Computed values

amorphous Al2O3 with an amorphous ZrO2 overlayer, O atom (bonded to 4 Zr at 2.10 to 2.43 Å; 1.1 Å into the amorphous ZrO2 from the interface) in a stack by HSE06 hybrid DFT (remark: one small model of the interface) => IAO partial charge on O in the ground state -0.79 e